Simulation summary

When Se substituting for Sb (site 2 of 5) in AlB4Sb5 (space group Cm) (1 in 15) is calculated with GGA-PBE, the density of states N(E) averaged over approximately EF ± 0.4 eV is 0.183 states/eV per atom.
When the Br(S) defect (next to 3 Sn) in Mo1 S8 Sn3 (space group R-3m, No. 166) (12.5% Br) is calculated with LDA, the density of states N(E) averaged over approximately EF ± 0.4 eV is 0.368 states/eV per atom.
Experiment gives AlCo (Pm-3m) a Young's modulus of 294 GPa (B2). When B2 AlCo (space group Pm-3m, No. 221) is calculated with optB88-vdW, the density of states N(E) averaged over approximately EF ± 0.4 eV is 0.515 states/eV per atom, the G_VRH is 106.7 GPa, the isotropic Young's modulus in the Voigt–Reuss–Hill (VRH) scheme is 267.8 GPa, the isotropic Poisson ratio (VRH) is 0.254, the longitudinal sound velocity vl (polycrystalline) is 7.227 km s⁻¹ and the shear sound speed (polycrystalline) is 4.149 km s⁻¹.
We ran LDA on the Pd(Co) defect in cubic Laves phase TiCo2 (1 in 16) and found that its density of states N(E) averaged over approximately EF ± 0.4 eV is 1.407 states/eV per atom.
When the v(Si)^0 defect (site 2 of 4) in Co1 Ni3 Si8 (space group C2/m, No. 12) (36-atom cell) is calculated with LDA, the density of states N(E) averaged over approximately EF ± 0.4 eV is 0.258 states/eV per atom.
We ran GGA-PBE on the W(Ti) defect in Co1 Mn1 Ti2 (space group Fm-3m, No. 225) (1 in 16) and found that its density of states N(E) averaged over approximately EF ± 0.4 eV is 0.601 states/eV per atom, its DOS spin polarization near EF is 19.68 % and its maximum site-projected spin moment is 0.390 Bohr magnetons.
When N substituting for C (next to 1 Hf and 3 Mo) in MoHf2C3 (space group P63mc) (16.7% N) is calculated with GGA-PBEsol (remark: doubtful: the average over energy may be far from the value at the Fermi level itself, and can even change the other way), the density of states N(E) averaged over approximately EF ± 0.4 eV is 0.640 states/eV per atom.
We ran r²SCAN on a neutral Sn vacancy in GeSi2C2Sn (space group I-4m2) (30-atom cell) and found that its density of states N(E) averaged over approximately EF ± 0.4 eV is 0.206 states/eV per atom.
We ran GGA-PBEsol on O4 Sb1 V1 (space group I-4m2, No. 119) and found that its density of states N(E) averaged over approximately EF ± 0.4 eV is 0.402 states/eV per atom and its maximum site-projected spin moment is 1.525 Bohr magnetons.
When ordered Cd0.5Hg0.5IrO3 (space group Amm2, No. 38) is calculated with r²SCAN (remark: doubtful), the density of states N(E) averaged over approximately EF ± 0.4 eV is 0.542 states/eV per atom.
We ran GGA-PBEsol on the Co(Sc)^0 defect (4-fold site) in Co1 Sc1 Te1 (space group P-43m, No. 215) (24-atom cell) (remark: doubtful: the average over energy may be far from the value at the Fermi level itself, and can even change the other way) and found that its density of states N(E) averaged over approximately EF ± 0.4 eV is 0.698 states/eV per atom.
When Ge substituting for Si in TiSi (space group Cmmm) (under +1.2% of biaxial strain in the (100) plane, 25% Ge) is calculated with r²SCAN, the density of states N(E) averaged over approximately EF ± 0.4 eV is 0.548 states/eV per atom.